{"compound": "tetragonal Fr5CuO2Po", "space_group": "P4/mmm", "method": "r2SCAN+rVV10", "volume [Å^3/atom]": 39.5}
{"compound": "tetragonal Ta4TiW5", "space_group": "P4/mmm", "method": "PET-OMAD-S (machine-learned potential)", "GH [GPa]": 50.15, "E_VRH [GPa]": 139.8, "C11 [GPa]": 287.7, "C12 [GPa]": 186.0, "C13 [GPa]": 188.2, "C33 [GPa]": 285.3}
{"compound": "Cs2TiBr5I", "space_group": "I4mm", "method": "r²SCAN", "static dielectric constant": 7.4}
{"compound": "PbO", "space_group": "Pnma", "system": "-1% biaxial strain in the (100) plane", "method": "r2SCAN+rVV10", "remark": "without LO-TO splitting", "highest Γ-point phonon frequency [cm^-1]": 531}